Calculated properties

Calculations on Cu₄Pt₂La₃(001) surface in C2/m, No. 12 (t_film = 8.0 Å) with r²SCAN yield a WF of 3.15 eV.
Calculations on Bi₅Ba(100) surface in Immm, No. 71 (t_film = 10.1 Å) with HSE yield a WF of 3.55 eV.
Calculations on AgSr₂(110) surface in C2/m, No. 12 (t_film = 12.0 Å) with rev-vdW-DF2 yield a WF of 2.52 eV.
Calculations on Al₂Ga₄Ca₃(010) surface in C2/m, No. 12 (t_film = 6.6 Å) with HSEsol yield a WF of 3.69 eV.
Calculations on the (100) surface of CaPt2AlGe in P4/nmm (8.2 Å film) with rMS-RPBEl yield a WF of 3.76 eV.
With optPBE-vdW, we obtain for ZnAu₂Mn(110) surface in Fm3̄m, No. 225 (t_film = 4.4 Å) a WF of 4.61 eV.
With HISS, we obtain for a (100) film of Sc3SiSe (about 15 Å thick (on the ordered crystal's own axes), with Y for the outermost Sc) (remark: doubtful: this k-mesh is coarse for a metal) a WF of 2.79 eV.
With GGA-PBEsol, we obtain for the (110) surface of Au2Ag7Ga2 in C2/m (4.6 Å film) a WF of 4.48 eV.